Calculated properties

Formula  Case  Method  Remark  Adsorption energy E_ads (negative = exothermic) [eV]
SiMe2Cl2 adsorbed on amorphous SiO2 with 4.1 OH per nm²  coverage 0.69 per nm², intact  HSE06-D3//r2SCAN+rVV10  the same calculation in r2SCAN+rVV10 missed its lab check; one small patch, and a learned potential made the glass; the surface is metastable, as it has a lower form  -0.94